When the reaction Si2H6* → SiH3SiH2* + H* on Si-terminated C54-TiSi2(111) precovered with 3.7 N(CH3)2 per nm² (1.36 nm² cell) is calculated with r2SCAN+rVV10//rev-vdW-DF2 (remark: the same calculation in rev-vdW-DF2 missed its lab check on clean surfaces' barriers; an adsorbed state may be short-lived; it may split as it lands; the layer rearranges into a higher form than its reference, and a lower one may exist; the barrier may be far too high, as the top wasn't joined to the reactant; no saddle, as the path falls straight to the products), the barrier along the proposed path, relative to the adsorbed reactant is 0.84 eV.
We ran r2SCAN+rVV10 on the band of the C-H stretch of CH2 bonded to C and N (the 2nd highest in wavenumber of 3 such; 3 modes per cell) at the reacting site after the step Hf(NEtMe)4 → Hf(NEtMe)3* + NEtMe* on clean β-Si3N4(0001) surface (1.5 nm² surface cell) (remark: such values missed their lab check in r2SCAN+rVV10; the product may have lower forms) and found that its harmonic frequency ω of the band's lowest-frequency mode is 2994 1/cm, its harmonic vibrational frequency of the band's highest mode is 3049 1/cm, its harmonic infrared absorption frequency for surface-normal polarisation is 3009 1/cm and its harmonic frequency ω as probed by a surface-parallel IR field is 3019 1/cm.